compound	space group	case	method	remark	result
HfTe2	P63mc	neutral O interstitial, 24-atom cell	r²SCAN+D3(BJ)	-	maximum host-atom displacement Δr_max 1.034 Å
TiBr2I	Cmcm	-	r²SCAN+D3(BJ)	doubtful: the cell's symmetry or starting geometry may have kept it from a lower structure	net magnetic moment μ 0.0 μ_B/atom
Sr2Pt3Zn6	-	(10-10) film, about 13 Å thick (on the ordered crystal's own axes), with Ag for the outermost Pt	DFT (PBEsol)	-	average nearest-neighbor distance ⟨d_NN⟩ 2.638 Å; vertical distance between the top and bottom atoms 12.05 Å; nearest-neighbor distance between a substituted site and the rest of the film 2.552 Å
MoGeSi	P4/mmm	-	DFT (PBEsol)	without LO-TO splitting	highest-frequency Γ mode without LO–TO splitting 415 cm^-1
Rb3KNa2Bi2	P3m1	neutral K-on-Rb antisite (next to 4 Bi, 3 Na and 4 Rb), 32-atom cell	HSE06 hybrid DFT	-	theoretical largest eigenvalue gap in the neighborhood of the Fermi level 0.384 eV; theoretical energy of the lowest unoccupied state relative to the highest occupied state 0.384 eV
LaCsTe2	R-3m	(11-20) surface plane, thickness t = 4.7 Å	DFT (PBEsol)	-	ionization potential 4.8 eV
Ru3CoAl4	-	(100) film, about 8 Å thick ({110} on the underlying cubic axes), with Cu for the outermost Al	DFT (PBEsol)	-	theoretical E_gap 0.0 eV
In3Ag8	C2/m	(100) surface plane, thickness t = 9.0 Å	DFT (PBEsol)	doubtful	electronic density of states near the Fermi level (within about 0.2 eV) 0.414 states/eV per atom